Formula  System  Functional  Remark  Result
Si3H8* → SiH3SiH2SiH2* + H* over RuSi(110) in the CsCl structure type, Ru/Si-terminated, carrying 6.2 CO/nm²  slab cell with a surface area of 0.97 nm²  optB88-vdW//rev-vdW-DF2  not checked against measurements; it may split as it lands  reaction energy (each species adsorbed separately) -0.39 eV
Langmuir–Hinshelwood step H2O* + O* → 2 OH* on the Al termination of NiAl(100)  -  rev-vdW-DF2  not checked against measurements  reaction energy (each species adsorbed separately) -1.10 eV
fivefold site on the (01-12) surface of GaF3  ligand transfer F* + BCl3 → Cl* + BFCl2, which hands Cl to a top Ga atom (originally bonded to 5 F; already with 1 Cl in place of as many F), 2.01 nm² slab cell  HSE06-D3(BJ)//r2SCAN+rVV10  not checked against measurements; other bonds change too  reaction energy (from the separated reactants to the adsorbed products, before desorption) -1.03 eV
diamond(111) bearing one H atom on each of its top C atoms  etch step (*C)3CH + NF2(g) → (*C)3C• + NHF2(g) (NF2• taking H), A_cell = 0.88 nm²  rev-vdW-DF2//r2SCAN+rVV10  not checked against measurements  reaction energy (from the separated reactants to the separated products) 1.12 eV; reaction energy (from the separated reactants to the adsorbed products, before desorption) 0.66 eV; desorption energy of the gaseous product 0.46 eV
a-Si:H supercell of composition H12Si108 (hydrogen atomic fraction 10%)  reaction Si-H + H2S → Si-SH + H2 of one molecule with one Si-H bond, reacting bond 1.49 Å long, chosen for a low transition-state energy, attacked atom Si bonded to 1 H and 3 Si, leaving atom H bonded to 1 Si  r2SCAN on r2SCAN+rVV10 geometries  the same calculation in r2SCAN+rVV10 missed its lab check on reaction energies; a learned potential made the glass; some cells of the glass have a lower form  reaction energy (from the free gas and the empty glass, with the by-product removed to the gas, negative if favourable) -0.17 eV
a-SiBCN (8 at.% H, Si28B24N54C8H10 supercell)  reaction B-C + HBr → B-Br + H-C of one molecule with one B-C bond, at one representative 1.55 Å B–C bond, attacked B coordinated by 2 N and 1 C, leaving C by 2 B and 2 Si at 99°, 111° and 118° to that bond  PBE0-D3(BJ) on r2SCAN+rVV10 geometries  the same calculation in r2SCAN+rVV10 missed its lab check on reaction energies; the glass is a bond-switching model; this glass's gap and easiest reactions may be those of defects; the molecule splits at another bond first  reaction energy (from the free gas and the empty glass, negative if favourable) 0.68 eV
LaF3(0001)  ligand transfer F* + BCl3 → Cl* + BFCl2, which hands Cl to a top La atom (originally bonded to 9 F; already with 2 Cl in place of as many F), 1.33 nm² slab cell  rev-vdW-DF2//r2SCAN+rVV10  not checked against measurements; other bonds change too  reaction energy (from the most strongly bound state found to the separated products) 0.97 eV
AlN(0001), with three F for every four top Al atoms  etch step *AlF + HCl(g) → *AlF-Cl + H (on 1 N), where Cl is shared with Al (HCl splitting its H-Cl bond), at a site with one Al that starts bonded to F at 1.67, N at 1.91, N at 1.93 and N at 1.93 Å, 1.00 nm² cell  HSE06-D3(BJ)//r2SCAN+rVV10  not checked against measurements; other bonds change too; the polar slab has an unscreened field; the product isn't quite the equation's  reaction energy (from the separated reactants to the product) -0.55 eV
the reaction NH3* + I* → NH2* + HI* on Mo/Si-terminated tetragonal MoSi2(110)  -  rev-vdW-DF2  not checked against measurements  reaction energy (each species adsorbed separately) 1.26 eV
the reaction HCOOH* → COOH* + H* on Ir(111) precovered with 1.9 (MeCp) per nm²  1.61 nm² cell  optB88-vdW//rev-vdW-DF2  not checked against measurements  reaction energy (each species adsorbed separately) -0.75 eV
NH3(ads) → NH2(ads) + H(ads) on MeCp-covered Rh(211) (1.7 MeCp/nm²)  slab cell with a surface area of 1.78 nm²  RPBE//rev-vdW-DF2  not checked against measurements; the layer has a lower arrangement that the search missed  reaction energy (each species adsorbed separately) -0.45 eV
adsorbed Si2H6 → adsorbed SiH3SiH2 + adsorbed H on Co/Si-terminated CoSi(100) bearing 0.6 iPr-dad ligands per nm²  1.56 nm² cell, iPr-dad: 1,4-diisopropyl-1,4-diazabutadiene  r2SCAN+rVV10//rev-vdW-DF2  not checked against measurements; it may split as it lands; the slab's lower magnetic state isn't used  reaction energy (each species adsorbed separately) -0.83 eV
unpassivated clean GaSb(110) surface  reaction Te (adatom) + Sb (top layer) → Te (top layer) + Sb (adatom) (an adatom's exchange into the top layer), in-plane supercell area 1.58 nm²  r2SCAN+rVV10  not checked against measurements  reaction energy -0.27 eV
the reaction CH2CH* → C2H2* + H* on Al-terminated D023-ZrAl3(110)  -  rev-vdW-DF2  not checked against measurements  reaction energy (each species adsorbed separately) -0.18 eV
hydroxylated bixbyite Y2O3(111) with 3.1 bridging OH/nm²  reaction O-H* + Y(EtCp)3 → O-Y(EtCp)2* + EtCpH (first ligand exchange), in-plane supercell area 1.94 nm²  HSE06-D3(BJ)//r2SCAN+rVV10  not checked against measurements  reaction energy (from the separated reactants to the separated products) -0.74 eV; reaction energy (from the separated reactants to the separated products, at the best site found) -1.30 eV; reaction energy (from the separated reactants to the adsorbed products, before desorption) -1.90 eV; desorption energy of the gaseous product 1.17 eV
the reaction HfH(NH2)Cl2* → HfH(NH2)Cl* + Cl* on Hf/N-terminated HfN(100)  -  RPBE//rev-vdW-DF2  this method puts whole depositions too far uphill  reaction energy (each species adsorbed separately) 0.53 eV